Calculated properties

## SbTe₂Se₆ (space group C2/m, monoclinic)
r2SCAN+rVV10 results
Sb–Se nearest-neighbor distance: 2.80 Å
Te–Se nearest-neighbor distance: 2.80 Å